Calculated properties

Within LDA, Mg4PbSe5 [No. 44] (remark: doubtful: it includes the strain energy of another functional's geometry) is found to have a formation energy of -1.0 eV per atom.